| formula | symmetry | system | functional | remark | result |
|---|---|---|---|---|---|
| KYSiSe4 | P21 | - | r2SCAN | - | calculated band gap 2.68 eV |
| Y3Sb2S | P-3m1 | Pb substituting for Sb, 1 in 8 | LDA | - | density of states within about 0.4 eV of the Fermi level 0.301 states/eV per atom |
| In2ZrI6 | R-3 | sheet, 4 layers | HISS | - | calculated smallest direct gap 2.233 eV |
| PuGe3 | Pm-3m | (111) surface, 9.7 Å film | PBEsol+D3(BJ) | not the ground state | work function 3.93 eV |
| HfTi4C2N3 | R3m, #160 | substitutional Zr on the Ti site (site 3 of 4), substitution level 1/16 | HSE06 | - | density of states within about 0.4 eV of the Fermi level 0.258 states/eV per atom |
| Cd2HgTe3 | P3m1 | Zn substituting for Cd (site 4 of 4), 1 in 12 | HISS | - | calculated widest gap near the Fermi level 1.126 eV; calculated gap between filled and empty levels 1.126 eV |
| Sr2IrN2 | I4/mmm, #139 | (001) facet, slab thickness = 6.2 Å | PBEsol | - | calculated band gap 0.00 eV |
| CaLaAgSi3 | Fmmm, #69 | neutral Si self-interstitial, 24-atom supercell | LDA | - | density of states within about 0.4 eV of the Fermi level 0.398 states/eV per atom |